DFT results

low-density amorphous structure of InGaZnO4 at 4.75 grams per cubic centimetre, O atom (bonded to 1 In, 1 Ga and 1 Zn at 1.86 to 2.21 Å), defect-free, melt-quenched sample 8 by LAK on r2SCAN geometries (remark: such values missed their lab check; a learned potential made the glass) -> oxygen-17 quadrupolar coupling C_Q 5.38 MHz